Simulation summary

1. MoTa (Fd-3m, No. 227): r²SCAN electron-phonon interaction constant lambda 0.447, electron mean free path at 300 K 9.901 nm
2. ScInO2 (R-3m, No. 166): RPA@r2SCAN formation energy from the elements -1.86 eV per atom
3. K2RbFrOI2 (I4mm, No. 107): r²SCAN formation energy from the elements -1.57 eV per atom
4. Ga2SiSe (I-42d): PET-OMAD-S+D3(BJ) (machine-learned potential) V/N 22.2 A^3/atom
5. Al6ZnY2 (C2/m, No. 12): LDA formation energy from the elements -0.41 eV per atom
6. Ga4CdSb4Se (R3m, No. 160): PET-OMAD-S (machine-learned potential) (remark: without LO-TO splitting) highest-frequency Γ mode without LO–TO splitting 236 cm-1
7. Os2SrO6 (P-31m, No. 162), +1% (0001) biaxial strain: r²SCAN strain perpendicular to the (0001) plane -1.419 %
8. HgZnBe2S4 (P-42m, No. 111): GLLB-SC calculated E_g (direct) 3.141 eV
9. Ga2PtRu (P4/mmm, No. 123): GGA-PBEsol formation energy from the elements -0.50 eV per atom
10. CdAg2SiS4 (Pmn2_1, No. 31): PET-OMAD-S+D3(BJ) (machine-learned potential) V/N 20.8 A^3/atom
11. Hf2CSe (R-3m, No. 166): GGA-PBEsol wavenumber of the lowest-lying optical phonon at the Brillouin zone centre (negative if imaginary) 137.2 cm-1, ab-plane electron-phonon resistivity at 300 K 24.03 μΩ·cm, ρ_c (phonon-limited, 300 K) 194.3 μΩ·cm, electron-phonon interaction constant lambda 0.232, electron mean free path at 300 K 9.842 nm
12. NiSc2Mg2 (I4/mmm, No. 139), -2% (001) biaxial strain: HSE06 D(E) averaged from about 0.2 eV below to about 0.2 eV above E_F 0.424 states/eV per atom